{"formula": "InGaN2", "sg": "P-4m2", "xc": "GGA-PBEsol", "remark": "doubtful: it includes the strain energy of another functional's geometry", "energy of mixing from InN and GaN in the F-43m structure [meV/atom]": 46.19}